Calculated properties

Compound, Symmetry, Method, VRH shear modulus G [GPa], Aggregate Young's modulus Y (VRH) [GPa], Highest phonon frequency at q = 0 for the cell used in the calculation [cm⁻¹], ΔH_mix relative to LiCdAs (F-43m) and LiZnAs (F-43m) [meV per atom], νH, Longitudinal wave velocity of the polycrystalline aggregate [km/s]
cubic Li4ZnCd3As4, "P-43m, cubic", PBE, 29.77, 73.52, 313.0, 4.543, 0.235, 4.148